At the HSE06@PBE level, a neutral oxygen monovacancy (2-fold site) in Ag₂O₃ (No. 43) (supercell of 30 atoms) shows a calculated widest DOS gap near the Fermi level EF of 0.995 eV and a calculated HOMO-LUMO gap of 0.995 eV.